Simulation summary

Formula & Space group & Case & Functional & Remark & Result \\
\hline
Si₃CGe₂ & P3m1, trigonal & neutral Va_{Ge} center (site 1 of 2), 24-atom cell, chemical potentials of the pure elements & PET-MAD-S 1.6 (machine-learned potential) & - & defect formation energy 2.43 eV \\
Co2Pt3Ni2 & R3m & Au substituting for Pt (next to 3 Ni and 9 Pt), 16.7% Au & r2SCAN meta-GGA & - & density of states within about 0.4 eV of the Fermi level 0.938 states/eV per atom; spin polarisation near the Fermi level -65.81 %; net spin moment of the cell 12.47 μB; largest spin moment on one atom 2.048 μB \\
La3FeAl3Si2 & P-62m & - & r2SCAN+rVV10 & - & energy of formation -0.50 eV/atom \\
TiNb6Ga & Amm2 & W substituting for Ti, 1 in 4 & r2SCAN meta-GGA & - & density of states within about 0.4 eV of the Fermi level 0.971 states/eV per atom \\
CoNi5Cu4 & P4/mmm & (110) surface, 5.2 Å film & r2SCAN meta-GGA & doubtful & net moment 0.48 μB/atom \\
AuGaS2 & R-3m & As substituting for S, 1 in 14 & WC & - & calculated widest gap near the Fermi level 0.417 eV; calculated gap between filled and empty levels 0.000 eV \\
L12 Mg3In & Pm-3m & - & DFT-LDA & - & volume 21.3 Å³/atom \\
Ir₄Rh₄Ni intermetallic & - & (110)-oriented slab, approximately 11 Å thick, indexed in the unit cell of the ordered structure & HISS & - & density of states within about 0.2 eV of the Fermi level 0.691 states/eV per atom \\